Calculated properties

compound, space group, experiment, theory, energy above hull [meV/atom], cohesive energy [eV/atom], density [g/cm³]
rhombohedral zinc indium sulfide, "R3m, #160", density 4.38 g/cm³ ((III)a layered polytype), r2SCAN+rVV10, 79, 3.51, 4.42